We ran PBEsol on Sn_Ga (next to 8 Ga and 1 Ge) in Ga₈Ge [C2/m] (substituted fraction x = 1/24) (remark: doubtful) and found that its substitution energy is 0.19 eV. When Sc_Hf (4-fold site) in ZrHfS₃Te [P2/m] (substituted fraction x = 1/4) is calculated with N12 (remark: doubtful: it includes the strain energy of another functional's geometry), the substitution energy is -0.03 eV. We ran PBEsol on Al_Zn (site 1 of 2) in ordered Cd₀.₄Zn₀.₆O [Imm2] (substituted fraction x = 1/9) and found that its substitution energy is -3.58 eV. When Ge substituting for Al in Sc2AlSi2 [P4/mbm] (1 in 6) is calculated with PET-MAD-S 1.6 (machine-learned potential), the substitution energy is 0.71 eV. We ran r2SCAN on Zr substituting for Te in TeO3 [R-3c] (1 in 8) and found that its substitution energy is -3.92 eV. We ran LDA on Ga_Ge (site 7 of 9) in Sn₂Ge₉Si [P3m1] (substituted fraction x = 1/36) (remark: doubtful: it includes the strain energy of another functional's geometry) and found that its substitution energy is 0.00 eV. We ran r²SCAN+D3(BJ) on P substituting for Te in V3Te2 [I4/mmm] (1 in 10) and found that its substitution energy is -0.46 eV. When Zn_Cu in CuAuSrSi₂ [I4̄m2] (substituted fraction x = 1/5) is calculated with rMS-RPBEl (remark: doubtful: it includes the strain energy of another functional's geometry), the substitution energy is -0.02 eV. We ran LDA on Cu_Ru in NiRuW₂ [P4/mmm] (substituted fraction x = 1/8) (remark: doubtful: it includes the strain energy of another functional's geometry) and found that its substitution energy is 0.84 eV. When W substituting for Mo in Nb2Mo2O11 [R-3m] (1 in 4) is calculated with r²SCAN+D3(BJ)-ATM, the substitution energy is -0.65 eV. We ran MACE-MPA-0 (machine-learned potential) on C_N (next to 2 Hf, 2 Ti and 2 Zr) in TiZr₂HfN₂ [Amm2] (substituted fraction x = 1/8) and found that its substitution energy is 1.77 eV. We ran LDA on Fe_Cu (site 2 of 2) in copper selenophosphate [Pmn2₁] (substituted fraction x = 1/12) (remark: doubtful: it includes the strain energy of another functional's geometry) and found that its substitution energy is 0.76 eV. When Br_Te in Hf₅Te₄ [I4/m] (substituted fraction x = 1/12) is calculated with HSE06 (remark: doubtful: it includes the strain energy of another functional's geometry), the substitution energy is 1.01 eV. We ran r2SCAN on W_As in tantalum arsenide [I4₁md] (substituted fraction x = 1/18) and found that its substitution energy is 4.53 eV. We ran r2SCAN on Lu_Ce in Al₃Ni₂Ce [P6/mmm] (substituted fraction x = 1/6) and found that its substitution energy is -0.10 eV. When Te_S in La₂SrS₂F₄ [I4/mmm] (substituted fraction x = 1/8) is calculated with r2SCAN, the substitution energy is 2.02 eV. When S substituting for O in K2H2MnOF5 [P21/m] (1 in 4) is calculated with HSE06 (remark: not the ground state), the substitution energy is 2.97 eV. When Ag_Si in chalcopyrite cadmium silicon arsenide (substituted fraction x = 1/8) is calculated with LDA (remark: doubtful: it includes the strain energy of another functional's geometry), the substitution energy is 2.14 eV. When In_Hf in SnHfSe₄ [P3̄m1] (substituted fraction x = 1/4) is calculated with MACE-MPA-0+D3(BJ) (machine-learned potential), the substitution energy is 3.37 eV. When W_Mo in GaMo₆Si [Pm3̄] (substituted fraction x = 1/24) is calculated with r2SCAN, the substitution energy is 0.33 eV. We ran r²SCAN+D3(BJ) on Br_O in cupric oxide [P4₂/mmc] (substituted fraction x = 1/16) (remark: doubtful: a missing or small moment may come from starting with too little spin, or none) and found that its substitution energy is 2.72 eV. We ran r²SCAN+D3(BJ)-ATM on Sn_P (next to 4 In) in ordered In₀.₄Al₀.₆P [I4̄m2] (substituted fraction x = 1/25) and found that its substitution energy is 2.42 eV. When Cd_Al in AlCu₃Ag₄ [P3m1] (substituted fraction x = 1/4) is calculated with r2SCAN, the substitution energy is 0.45 eV. We ran r²SCAN+SOC on substitutional vanadium on the Ti site (next to 3 Al, 12 Mn and 1 Ti) in AlMn₈Ti₃ [P3m1] (substituted fraction x = 1/9) (remark: doubtful: it includes the strain energy of another functional's geometry) and found that its substitution energy is 0.56 eV. We ran PBEsol on Sb_P in Ga₄NPAs₂ [Pmm2] (substituted fraction x = 1/4) and found that its substitution energy is 0.79 eV. We ran SG4 on Pd substituting for Cu (site 2 of 3) in MoCu5 [P4/mmm] (1 in 45) (remark: doubtful: it includes the strain energy of another functional's geometry) and found that its substitution energy is -0.21 eV. We ran r²SCAN+rVV10 on Na substituting for Ti (3-fold site) in Ti3AlC2 [P63/mmc] (1 in 24) (remark: doubtful: it includes the strain energy of another functional's geometry) and found that its substitution energy is 4.98 eV. When Sn_Sb (next to 3 Pt) in CuPtBa₂Sb₂ [P6̄m2] (substituted fraction x = 1/8) is calculated with HSE06, the substitution energy is 1.04 eV. We ran AM05 on Y_Sr (site 1 of 2) in Sr₃SbO₆ [R3̄] (substituted fraction x = 1/12) (remark: doubtful: it includes the strain energy of another functional's geometry) and found that its substitution energy is -4.39 eV. When Sn_Ga in GaPt₆Y [P4/mmm] (substituted fraction x = 1/4) is calculated with TM (remark: doubtful: it includes the strain energy of another functional's geometry), the substitution energy is 0.01 eV. When Zn_Cu in chalcopyrite copper indium diselenide (substituted fraction x = 1/10) is calculated with PET-OMAD-S+D3(BJ) (machine-learned potential), the substitution energy is -0.46 eV. When Co_Ni in NiCuP [F4̄3m] (substituted fraction x = 1/8) is calculated with LDA (remark: doubtful: it includes the strain energy of another functional's geometry), the substitution energy is -0.01 eV.